β-Ga₂O₃, substitutional As impurity at the O site, charge +2, spin 1/2, on the O site with 3 Ga at a mean 1.91 Å, about C1 symmetry, nucleus: O with 3 Ga at 1.84 to 1.98 Å, 2.96 Å from the atom with the most spin by DD-PBE0 on HSE06 geometries (remark: this charge is never the stable one) → isotropic ¹⁷O hyperfine coupling a -39.7 MHz, axial ¹⁷O hyperfine coupling b (A∥ = a + 2b) -9.96 MHz, quadrupole coupling eQVzz/h of ¹⁷O 5.57 MHz, net spin on the atom (in its Voronoi cell) 0.066 electrons
atomic Cl on the Si-terminated WSi₂(112) surface (tetragonal phase) by rev-vdW-DF2 → shortest bond from adsorbate Cl to surface Si 2.10 Å
an isolated pair of neutral F and Ne atoms, lowest electronic state found, positive if the Ne end is positive by scalar-relativistic r2SCAN → dipole moment (0.7 Å apart) -1.86 D, dipole moment (0.8 Å apart) -2.01 D, dipole moment (0.9 Å apart) -2.19 D, dipole moment (1 Å apart) -3.18 D, dipole moment (1.1 Å apart) 0.54 D, dipole moment (1.2 Å apart) 1.73 D
a-SiO₂ (4.1 Si-CH₃/nm²), surface Si atom (bonded to 4 O, and to O of the adsorbate; 3.2 Å below the adsorbate-free surface's top heavy atom) beside intact adsorbed AlMe2(OiPr), adsorption density 0.69 nm⁻² by r2SCAN on r2SCAN+rVV10 geometries (remark: one small patch, and a learned potential made the glass) → Bader charge of Si (ground state) 3.24 e, Bader charge of Si (with the core hole, counting its charge) 3.42 e
zinc-blende InP in F-43m, Sn on P's site by DD-RSH-CAM (remark: a charge may not be stable; this method missed its lab check) → highest stable charge 2 e, lowest stable charge -1 e
clean Ru(0001) surface, reaction HfCl4 → HfCl3* + Cl* at a full inhibitor layer of CF3COOH (bound by CF3COOH → C2O2F3* + ½ H2; 6.3 per nm²), less one molecule per cell,, A = 1.57 nm² per cell by r2SCAN+rVV10 (remark: not checked against measurements; from a constrained structure, not a true saddle; includes a rearrangement of the surface; the inhibitors move aside, over an unknown barrier; the top may be a constrained point on the way into the layer) → transition-state energy (relative to the separated reactants) 0.22 eV, shift of the transition-state energy by the inhibitor (inhibited less uninhibited surface, each at its best site) 3.04 eV
single Cu adatom on the Mo(110) surface alloy with 25 at.% Ni in the outermost layer by transition-state theory on r2SCAN+rVV10 (remark: not checked against measurements; the program warned about an electronic state; the added element's arrangement is assumed) → rate per path of hopping in the easiest direction (25 °C) 820 s⁻¹, rate per path of hopping in the easiest direction (100 °C) 67000 s⁻¹, rate per path of hopping in the easiest direction (250 °C) 1e+07 s⁻¹, rate per path of hopping in the easiest direction (400 °C) 1.7e+08 s⁻¹
bond cleavage in gaseous RuClBr₂⁻ yielding RuBr₂⁻ and a neutral Cl atom by ωB97M-V//ωB97X-D3(BJ) (remark: not checked against measurements) → dissociation energy at 0 K 3.40 eV